First-principles data

ScHf2Pt2 [P4/mbm], neutral Hf-on-Sc antisite, 30-atom cell by DFT-PBEsol -> average DOS within approximately ±0.4 eV of the Fermi level 0.915 states/eV per atom
CoFeNi₁₀ [C2/m] by SOGGA -> average DOS within approximately ±0.4 eV of the Fermi level 1.218 states/eV per atom, spin polarisation of the electronic states near the Fermi level -65.82 %, largest local magnetic moment (spin contribution) 2.812 Bohr magnetons
Pt4Ni3 [R3], neutral Pt-on-Ni antisite, 28-atom cell by DFT-PBEsol -> average DOS within approximately ±0.4 eV of the Fermi level 1.480 states/eV per atom, spin polarisation of the electronic states near the Fermi level -33.03 %, total spin magnetic moment of the cell 12.27 Bohr magnetons, largest local magnetic moment (spin contribution) 0.744 Bohr magnetons
1T-PdTe₂ by rMS-RPBEl -> average DOS within approximately ±0.4 eV of the Fermi level 0.450 states/eV per atom
FeNNi₂Pd [P4/mmm], P_N, 1 in 6 by DFT-PBEsol -> average DOS within approximately ±0.4 eV of the Fermi level 0.947 states/eV per atom, spin polarisation of the electronic states near the Fermi level -42.78 %, total spin magnetic moment of the cell 20.71 Bohr magnetons, largest local magnetic moment (spin contribution) 2.616 Bohr magnetons
rock-salt ScSe [Fm-3m], La substituting for Sc, 1 in 16 by DFT (LDA) -> average DOS within approximately ±0.4 eV of the Fermi level 0.658 states/eV per atom
WSi5C5N [P1], middle pair by DFT-PBEsol -> average DOS within approximately ±0.4 eV of the Fermi level 0.440 states/eV per atom, pair binding energy (negative = bound) 0.026 eV
Ca2FeN2 [C2/m] by DFT-r2SCAN (remark: not the ground state; doubtful: the run may have ended in a false, metastable or unconverged electronic or spin state) -> average DOS within approximately ±0.4 eV of the Fermi level 0.237 states/eV per atom, spin polarisation of the electronic states near the Fermi level -31.52 %, largest local magnetic moment (spin contribution) 1.728 Bohr magnetons
δ-AuSn by DFT (LDA) -> average DOS within approximately ±0.4 eV of the Fermi level 0.330 states/eV per atom
AuIrLa₃ [Cmcm], neutral V_Ir, 30-atom cell by DFT-HSE06 -> average DOS within approximately ±0.4 eV of the Fermi level 0.850 states/eV per atom
Ag₃Mg₂Sc₂ [R3̄m] by DFT-PBEsol -> average DOS within approximately ±0.4 eV of the Fermi level 0.610 states/eV per atom
Hf3TiN4 [C2/m] by DFT-r2SCAN -> average DOS within approximately ±0.4 eV of the Fermi level 0.353 states/eV per atom
YPdAu4 [R3m] by r2SCAN+rVV10 -> average DOS within approximately ±0.4 eV of the Fermi level 0.417 states/eV per atom
Al₂NiPd₃Zr₂ [P3m1], neutral V_Ni, 32-atom cell by SCAN+rVV10 -> average DOS within approximately ±0.4 eV of the Fermi level 0.561 states/eV per atom
Al₆TaV [P4/mmm], Hf_Ta, 1 in 4 by SCAN -> average DOS within approximately ±0.4 eV of the Fermi level 0.243 states/eV per atom
Ca₅Ga₂Mg [Fmmm], neutral V_Mg, 32-atom cell by MS-B86bl -> average DOS within approximately ±0.4 eV of the Fermi level 0.846 states/eV per atom
Al₃Cu₈Ru [P3m1] by DFT (LDA) -> average DOS within approximately ±0.4 eV of the Fermi level 0.359 states/eV per atom
Ga₄InPSb₄ [R3m] by DFT-HSE06 -> average DOS within approximately ±0.4 eV of the Fermi level 0.034 states/eV per atom
A15 Nb₃Si, Ni_Nb, 1 in 24 by SCAN+rVV10 -> average DOS within approximately ±0.4 eV of the Fermi level 0.839 states/eV per atom
Hf₃N₇Nb₂Zr₂ [R3m], Sn_Hf (site 2 of 3), 16.7% Sn by DFT-r2SCAN -> average DOS within approximately ±0.4 eV of the Fermi level 0.290 states/eV per atom
MoS₃SeV [Pm] by BEEF-vdW -> average DOS within approximately ±0.4 eV of the Fermi level 0.559 states/eV per atom
CNP₂Ti₄ [P3̄m1], Sb_P, 1 in 8 by mBEEF -> average DOS within approximately ±0.4 eV of the Fermi level 0.412 states/eV per atom
HfNbS₆Zr, neutral V_Hf in a sheet, 36-atom cell by r2SCAN+SOC -> average DOS within approximately ±0.4 eV of the Fermi level 0.025 states/eV per atom
Zr5AgSn3 [P63/mcm] by DFT-r2SCAN -> average DOS within approximately ±0.4 eV of the Fermi level 0.672 states/eV per atom
TiCuB [Cmcm], Ga substituting for B, 1 in 10 by DFT-PBEsol -> average DOS within approximately ±0.4 eV of the Fermi level 0.338 states/eV per atom
Au₂InMg₃ [Pmc2₁], Pb_In, 1 in 4 by DFT-PBEsol -> average DOS within approximately ±0.4 eV of the Fermi level 0.298 states/eV per atom
Cu₂MgY₂ [P4/mbm] by DFT-HSE06 -> average DOS within approximately ±0.4 eV of the Fermi level 0.740 states/eV per atom
B₄Fe₃Mn [Pmm2], Cu_Fe (site 3 of 3), 1 in 12 by HSE12 -> average DOS within approximately ±0.4 eV of the Fermi level 0.202 states/eV per atom, spin polarisation of the electronic states near the Fermi level -22.87 %, total spin magnetic moment of the cell 35.47 Bohr magnetons, largest local magnetic moment (spin contribution) 2.965 Bohr magnetons
FeInPd₆ [P4/mmm], Mn_Fe, 1 in 4 by DFT-r2SCAN -> average DOS within approximately ±0.4 eV of the Fermi level 0.671 states/eV per atom, spin polarisation of the electronic states near the Fermi level -13.61 %, total spin magnetic moment of the cell 18.41 Bohr magnetons, largest local magnetic moment (spin contribution) 4.206 Bohr magnetons
Al₃AsNSb [Cm], neutral V_Al (site 1 of 6), 36-atom cell by DFT-HSE06 -> average DOS within approximately ±0.4 eV of the Fermi level 0.119 states/eV per atom
Ga₅Rh₃ [P1̄], Ge_Ga (site 3 of 5), 1 in 20 by r2SCAN+SOC -> average DOS within approximately ±0.4 eV of the Fermi level 0.290 states/eV per atom
ordered Sn₀.₁Ge₀.₉ [Imm2] by DFT-r2SCAN -> average DOS within approximately ±0.4 eV of the Fermi level 0.028 states/eV per atom